Simulation summary

1. amorphous HfO₂ with 6.7 OH/nm², reaction O-H* + HfCp(NMe2)3 → O-Hf(C5H5)(NMe2)2* + HNMe2 (HfCp(NMe2)3 = (cyclopentadienyl)tris(dimethylamido)hafnium) at a full inhibitor layer of trimethoxy(propyl)silane (bound by Si(nPr)(OMe)3 + H* → SiC5H13O2* + CH4O; 2.5 per nm²), less one molecule per cell,, cell footprint 1.19 nm², gas pressure set to 10 Pa: transition-state theory on HSE06-D3(BJ)//r2SCAN+rVV10 (remark: not checked against measurements; one patch of a glass that a learned potential made; with estimated vibrations) Arrhenius activation energy of the reaction from the adsorbed state (250 °C) 1.61 eV, log10 of the rate constant of the reaction from the adsorbed state in s⁻¹ (250 °C) -5.5, log10 of the reverse rate constant in s⁻¹ (250 °C) 9.3, log10 of the reaction probability per collision (250 °C) -14.8